Task: estimate the r²SCAN+rVV10 result for a cluster of 3 ruthenium atoms on the (101) face of α-cristobalite SiO2 bearing 4.9 silicon-bound CH3 groups per square nanometer (most stable horizontal arrangement) (remark: the flat form isn't level).
Answer: shortest intracluster Ru–Ru distance 2.18 Å, shortest adsorbate–O(surface) distance 2.33 Å, total Bader charge of the cluster 0.11 e, net Hirshfeld spin moment of the cluster 1.9 μB and E_adh (vs. isolated cluster at its as-adsorbed geometry, positive if bound) 0.97 eV